Calculated properties

With r²SCAN+rVV10, we obtain for the reaction RuCpEt(CO)2 → Ru(C5H5)Et(CO)* + CO* (RuCpEt(CO)2 = dicarbonyl(cyclopentadienyl)(ethyl)ruthenium) on bare Ru(0001) (1.01 nm² cell) a Ru–C separation at the saddle point for the bond that breaks of 2.29 angstrom and a lower bound on the imaginary frequency along the reaction coordinate at the transition state of 35 1/cm.